Calculated properties

Task: estimate the DD-PBE0 on HSE06 geometries result for manganese replacing gallium next to beryllium replacing gallium (Mn(Ga)–Be(Ga)) in gallium nitride (charge +1, spin 1, about Cs symmetry, nucleus: Ga with 4 N at 1.92 to 2.04 Å, 3.19 Å from the atom with the most spin, mean of 2 alike).
Answer: nuclear quadrupole coupling constant (NQCC) of gallium-69 27.7 MHz and ∫(ρ↑ − ρ↓) dV over the atom's Voronoi cell 0.009 electrons